{"compound": "trigonal Pb₅C₃Ge₂", "space_group": "P3m1, #156", "method": "SCAN", "remark": "doubtful: it includes the strain energy of another functional's geometry", "formation enthalpy [eV per atom]": 1.10}
{"compound": "monoclinic GaAl₃Ru₂", "space_group": "C2, #5", "method": "GGA-PBEsol", "formation enthalpy [eV per atom]": -0.62}
{"compound": "monoclinic LuSr₂AsO₆", "space_group": "C2/m, #12", "method": "GGA-PBEsol", "formation enthalpy [eV per atom]": -2.73}
{"compound": "tetragonal Sn₂Cu₂PtCoZr₂", "space_group": "P4̄m2, #115", "method": "LDA", "remark": "doubtful: it includes the strain energy of another functional's geometry", "formation enthalpy [eV per atom]": -0.48}